Computed values

Within r²SCAN+U, KPdCrF6 (F-43m) is found to have a magnetization M of 0.56 μB/atom. RbScS2 (R-3m) was studied in r²SCAN+rVV10, where its magnetization M equals 0.00 μB/atom.